At the r2SCAN on HSE06 geometries level, an Y_Hf-Cu_i pair in baddeleyite-type hafnia (charge -1, spin 1/2, about C1 symmetry, nucleus: Hf with 7 O at 2.08 to 2.27 Å and 1 Cu at 2.70 Å, 2.7 Å from the atom with the most spin) (remark: this charge is never the stable one) shows a net spin within the atom's Voronoi cell of 0.105 electrons.